GeSSe (space group Pmmn, orthorhombic), superlattice, 4/4 stacking | r²SCAN+D3(BJ) | mean distance from Se to its 2 nearest neighbours 2.357 Å
GeSe2 (space group P21/c, monoclinic) | HSE06+D3 | mean distance from Se to its 2 nearest neighbours 2.363 Å